DFT results

We ran r2SCAN on neutral Al on the Ni site in L21 HfNi2Al (32-atom cell) and found that its average outward movement of the atoms coordinating the defect site is 0.079 Å and its max. displacement of host atoms is 0.092 Å.
When Mg2V2O7 [C2/m] is calculated with HSE06, the calculated width of the largest electronic gap close to EF is 4.156 eV and the calculated energy gap between occupied and unoccupied states is 4.156 eV.